DFT results

[DFT-LDA] hexagonal Ti2CSb (#194): lowest optical phonon at the zone centre (negative if imaginary) = 82.12 cm⁻¹